formula	space group	system	theory	theoretical E$_{gap}$ [eV]
C4H10F4GeS2	P21/c	at 3 GPa	HISS	6.60